Relaxed structures from a DFT study of cyclo[CH2CH2CHCHCH2CHCHCH] adsorbed on Pt(111)

They can include metastable forms and reference structures, such as a clean host or a free molecule. Learned potentials proposed many of the starting structures, and made any amorphous part.

A slab (C8H11Pt76), relaxed in rev-vdW-DF2 with the first 38 atoms held:
95
Lattice="12.1874 0 0 -6.0937 10.5546 0 0 0 25" pbc="T T F"
Pt 0 0 6
Pt 4.811 0.555 6
Pt 9.622 1.111 6
Pt 2.245 1.667 6
Pt 7.056 2.222 6
Pt -0.321 2.777 6
Pt 4.49 3.333 6
Pt 9.301 3.889 6
Pt 1.924 4.444 6
Pt 6.735 5 6
Pt -0.641 5.555 6
Pt 4.169 6.111 6
Pt -3.207 6.666 6
Pt 1.604 7.222 6
Pt 6.414 7.777 6
Pt -0.962 8.333 6
Pt 3.849 8.888 6
Pt -3.528 9.444 6
Pt 1.283 9.999 6
Pt 3.207 0.37 8.283
Pt 8.018 0.926 8.283
Pt 0.641 1.481 8.283
Pt 5.452 2.037 8.283
Pt 10.263 2.592 8.283
Pt 2.886 3.148 8.283
Pt 7.697 3.703 8.283
Pt 0.321 4.259 8.283
Pt 5.132 4.814 8.283
Pt -2.245 5.37 8.283
Pt 2.566 5.925 8.283
Pt 7.377 6.481 8.283
Pt 0 7.036 8.283
Pt 4.811 7.592 8.283
Pt -2.566 8.147 8.283
Pt 2.245 8.703 8.283
Pt -5.132 9.258 8.283
Pt -0.321 9.814 8.283
Pt 4.49 10.369 8.283
Pt 1.623 0.17 10.545
Pt 6.412 0.73 10.534
Pt 11.223 1.286 10.515
Pt 3.865 1.849 10.528
Pt 8.659 2.401 10.521
Pt 1.288 2.968 10.518
Pt 6.111 3.531 10.532
Pt -1.284 4.076 10.519
Pt 3.554 4.639 10.537
Pt 0.978 5.75 10.519
Pt 3.208 7.405 10.537
Pt 2.876 10.164 10.534
Pt 8.354 5.22 10.557
Pt 5.806 6.329 10.588
Pt -1.605 6.87 10.555
Pt -4.158 7.979 10.642
Pt 0.591 8.516 10.597
Pt 5.472 9.044 10.565
Pt -1.948 9.608 10.642
Pt 12.144 0.063 12.757
Pt 4.86 0.595 12.832
Pt 9.614 1.107 12.823
Pt 2.267 1.741 12.787
Pt 7.077 2.217 12.829
Pt -0.307 2.791 12.816
Pt 4.515 3.352 12.832
Pt 9.31 3.852 12.8
Pt 1.959 4.468 12.819
Pt 6.754 4.974 12.835
Pt -0.575 5.521 12.766
Pt 4.201 6.122 12.843
Pt 1.63 7.231 12.838
Pt 3.85 8.89 12.823
Pt 1.278 9.996 12.848
Pt -3.139 6.61 12.938
Pt 6.469 7.724 13.044
Pt -3.501 9.531 13.012
Pt -0.968 8.294 13.076
C -2.493 6.606 14.936
C -4.653 9.468 14.944
H -5.326 10.345 14.928
H -1.837 5.715 14.954
C -1.616 7.812 15.058
C 6.799 8.197 15.083
C -3.282 9.819 15.139
H 2.943 0.344 15.284
H 5.755 8.437 15.344
H 8.176 5.285 15.531
H -0.631 7.535 15.473
C -2.161 9.028 15.783
C 8.536 6.272 15.867
H -1.327 9.73 15.933
C 7.303 7.171 16.088
H 6.46 6.496 16.301
H -2.488 8.712 16.797
H -3.201 6.089 16.865
H 7.452 7.753 17.019

A slab (C8H11Pt76), relaxed in rev-vdW-DF2 with the first 38 atoms held:
95
Lattice="12.1874 0 0 -6.0937 10.5546 0 0 0 25" pbc="T T F"
Pt 0 0 6
Pt 4.811 0.555 6
Pt 9.622 1.111 6
Pt 2.245 1.667 6
Pt 7.056 2.222 6
Pt -0.321 2.777 6
Pt 4.49 3.333 6
Pt 9.301 3.889 6
Pt 1.924 4.444 6
Pt 6.735 5 6
Pt -0.641 5.555 6
Pt 4.169 6.111 6
Pt -3.207 6.666 6
Pt 1.604 7.222 6
Pt 6.414 7.777 6
Pt -0.962 8.333 6
Pt 3.849 8.888 6
Pt -3.528 9.444 6
Pt 1.283 9.999 6
Pt 3.207 0.37 8.283
Pt 8.018 0.926 8.283
Pt 0.641 1.481 8.283
Pt 5.452 2.037 8.283
Pt 10.263 2.592 8.283
Pt 2.886 3.148 8.283
Pt 7.697 3.703 8.283
Pt 0.321 4.259 8.283
Pt 5.132 4.814 8.283
Pt -2.245 5.37 8.283
Pt 2.566 5.925 8.283
Pt 7.377 6.481 8.283
Pt 0 7.036 8.283
Pt 4.811 7.592 8.283
Pt -2.566 8.147 8.283
Pt 2.245 8.703 8.283
Pt -5.132 9.258 8.283
Pt -0.321 9.814 8.283
Pt 4.49 10.369 8.283
Pt 6.431 0.734 10.531
Pt 3.851 1.842 10.521
Pt 8.667 2.396 10.523
Pt 1.277 2.96 10.526
Pt 6.099 3.516 10.526
Pt -1.294 4.076 10.521
Pt 3.53 4.625 10.518
Pt 8.336 5.191 10.533
Pt 0.962 5.743 10.527
Pt -1.616 6.861 10.534
Pt 0.646 8.521 10.532
Pt -1.933 9.63 10.522
Pt 1.564 0.173 10.59
Pt 11.237 1.265 10.582
Pt 5.784 6.322 10.551
Pt 3.231 7.431 10.562
Pt -4.206 7.964 10.579
Pt 2.921 10.145 10.605
Pt 5.46 9.086 10.686
Pt 4.821 0.568 12.831
Pt 9.575 1.176 12.804
Pt 2.292 1.709 12.791
Pt 7.049 2.232 12.836
Pt -0.33 2.847 12.792
Pt 4.509 3.324 12.824
Pt 9.296 3.916 12.832
Pt 1.909 4.453 12.824
Pt 6.743 4.981 12.811
Pt -0.653 5.579 12.825
Pt 4.145 6.042 12.756
Pt -3.195 6.667 12.84
Pt 1.577 7.219 12.806
Pt -0.945 8.34 12.832
Pt -3.465 9.438 12.799
Pt 1.253 10.02 12.839
Pt 6.456 7.766 13.019
Pt 0.025 0.072 13.114
Pt 3.817 8.91 13.055
H 3.836 6.994 15.024
C 4.471 7.893 14.98
H 1.452 1.066 15.13
H -0.768 1.649 15.131
C 5.919 7.597 15.05
C 0.768 0.206 15.179
C 11.586 0.565 15.165
H 6.025 6.511 15.194
C 3.767 9.112 15.201
H -3.773 9.313 15.163
H 2.714 8.969 15.473
H 9.566 0.559 15.768
C -4.649 9.574 15.798
C 4.311 10.399 15.781
C 6.761 8.303 16.115
H 7.509 7.571 16.461
H -4.2 9.942 16.742
H 4.536 10.216 16.853
H 6.101 8.487 16.983

A slab (C8H11Pt76), relaxed in rev-vdW-DF2 with the first 38 atoms held:
95
Lattice="12.1874 0 0 -6.0937 10.5546 0 0 0 25" pbc="T T F"
Pt 0 0 6
Pt 4.811 0.555 6
Pt 9.622 1.111 6
Pt 2.245 1.667 6
Pt 7.056 2.222 6
Pt -0.321 2.777 6
Pt 4.49 3.333 6
Pt 9.301 3.889 6
Pt 1.924 4.444 6
Pt 6.735 5 6
Pt -0.641 5.555 6
Pt 4.169 6.111 6
Pt -3.207 6.666 6
Pt 1.604 7.222 6
Pt 6.414 7.777 6
Pt -0.962 8.333 6
Pt 3.849 8.888 6
Pt -3.528 9.444 6
Pt 1.283 9.999 6
Pt 3.207 0.37 8.283
Pt 8.018 0.926 8.283
Pt 0.641 1.481 8.283
Pt 5.452 2.037 8.283
Pt 10.263 2.592 8.283
Pt 2.886 3.148 8.283
Pt 7.697 3.703 8.283
Pt 0.321 4.259 8.283
Pt 5.132 4.814 8.283
Pt -2.245 5.37 8.283
Pt 2.566 5.925 8.283
Pt 7.377 6.481 8.283
Pt 0 7.036 8.283
Pt 4.811 7.592 8.283
Pt -2.566 8.147 8.283
Pt 2.245 8.703 8.283
Pt -5.132 9.258 8.283
Pt -0.321 9.814 8.283
Pt 4.49 10.369 8.283
Pt 1.604 0.167 10.535
Pt 6.415 0.738 10.529
Pt 3.839 1.845 10.528
Pt 6.098 3.51 10.52
Pt 3.529 4.629 10.518
Pt 0.942 5.742 10.549
Pt 5.78 6.304 10.518
Pt 3.213 7.415 10.522
Pt 0.636 8.519 10.531
Pt 5.467 9.079 10.532
Pt -1.928 9.613 10.533
Pt 2.895 10.2 10.53
Pt 11.237 1.328 10.582
Pt 8.684 2.438 10.569
Pt 1.254 2.96 10.558
Pt -1.284 4.089 10.641
Pt 8.361 5.181 10.559
Pt -1.596 6.814 10.634
Pt -4.13 7.921 10.587
Pt 0.008 -0.001 12.835
Pt 4.809 0.558 12.828
Pt 9.605 1.103 12.834
Pt 2.25 1.657 12.812
Pt 7.033 2.204 12.814
Pt 4.494 3.321 12.819
Pt 2.005 4.451 12.766
Pt 6.678 5.011 12.768
Pt 4.184 6.14 12.822
Pt 1.651 7.267 12.797
Pt 6.418 7.791 12.829
Pt -0.96 8.379 12.827
Pt 3.861 8.91 12.828
Pt -3.526 9.442 12.841
Pt 1.286 10.011 12.833
Pt -0.365 2.783 12.984
Pt 9.213 3.886 13.002
Pt -0.587 5.606 13.017
Pt -3.219 6.636 13.029
H 7.675 4.322 15.005
C 8.771 4.454 14.989
C 0.061 4.617 15.016
H 1.162 4.683 15.002
C -3.134 5.929 15.028
C -0.373 3.214 15.073
C -0.535 5.916 15.146
H 10.28 1.762 15.318
H 0.501 2.595 15.329
H 0.241 6.676 15.31
H 8.189 6.486 15.429
C -1.859 6.377 15.715
H -1.837 7.478 15.706
C 10.604 2.689 15.826
C 9.375 3.566 16.082
H 8.58 2.877 16.408
H -1.215 2.356 16.816
H -1.9 6.085 16.786
H 9.582 4.215 16.952

A slab (C8H11Pt76), relaxed in rev-vdW-DF2 with the first 38 atoms held:
95
Lattice="12.1874 0 0 -6.0937 10.5546 0 0 0 25" pbc="T T F"
Pt 0 0 6
Pt 4.811 0.555 6
Pt 9.622 1.111 6
Pt 2.245 1.667 6
Pt 7.056 2.222 6
Pt -0.321 2.777 6
Pt 4.49 3.333 6
Pt 9.301 3.889 6
Pt 1.924 4.444 6
Pt 6.735 5 6
Pt -0.641 5.555 6
Pt 4.169 6.111 6
Pt -3.207 6.666 6
Pt 1.604 7.222 6
Pt 6.414 7.777 6
Pt -0.962 8.333 6
Pt 3.849 8.888 6
Pt -3.528 9.444 6
Pt 1.283 9.999 6
Pt 3.207 0.37 8.283
Pt 8.018 0.926 8.283
Pt 0.641 1.481 8.283
Pt 5.452 2.037 8.283
Pt 10.263 2.592 8.283
Pt 2.886 3.148 8.283
Pt 7.697 3.703 8.283
Pt 0.321 4.259 8.283
Pt 5.132 4.814 8.283
Pt -2.245 5.37 8.283
Pt 2.566 5.925 8.283
Pt 7.377 6.481 8.283
Pt 0 7.036 8.283
Pt 4.811 7.592 8.283
Pt -2.566 8.147 8.283
Pt 2.245 8.703 8.283
Pt -5.132 9.258 8.283
Pt -0.321 9.814 8.283
Pt 4.49 10.369 8.283
Pt 1.593 0.179 10.524
Pt 6.41 0.73 10.527
Pt 11.228 1.298 10.522
Pt 3.84 1.846 10.523
Pt 8.669 2.402 10.535
Pt 6.092 3.512 10.522
Pt 8.342 5.17 10.532
Pt 5.76 6.28 10.524
Pt -4.173 7.948 10.522
Pt 0.647 8.486 10.547
Pt 5.44 9.056 10.531
Pt -1.93 9.614 10.523
Pt 2.883 10.172 10.535
Pt 1.288 2.995 10.597
Pt -1.261 4.107 10.606
Pt 3.49 4.625 10.578
Pt -1.583 6.82 10.561
Pt 3.171 7.39 10.572
Pt 0.958 5.718 10.683
Pt 4.805 0.558 12.828
Pt 9.597 1.081 12.832
Pt 2.244 1.589 12.796
Pt 7.051 2.206 12.825
Pt -0.367 2.692 12.806
Pt 4.525 3.3 12.794
Pt 9.265 3.855 12.836
Pt 6.735 4.98 12.831
Pt 4.215 6.114 12.805
Pt -3.254 6.658 12.8
Pt 6.406 7.765 12.829
Pt -1.018 8.388 12.767
Pt 3.855 8.882 12.838
Pt -3.563 9.418 12.83
Pt 1.274 10.008 12.814
Pt 6.078 10.518 12.83
Pt 1.636 7.235 12.957
Pt 1.953 4.377 13.117
Pt -0.691 5.503 13.088
C -0.193 6.797 14.941
H -0.815 7.713 14.891
C 1.238 7.099 15.025
H -0.126 2.714 15.067
H 2.384 2.724 15.161
C 1.788 3.647 15.187
H 3.646 4.647 15.175
C 2.565 4.831 15.18
C -0.936 5.605 15.223
H -2.007 5.818 15.332
H 1.378 8.14 15.353
C 0.428 3.384 15.768
C 2.217 6.19 15.754
H 3.162 6.753 15.813
C -0.499 4.518 16.19
H -1.42 4.031 16.547
H 0.599 2.748 16.659
H 1.872 6.057 16.799
H -0.073 5.028 17.072
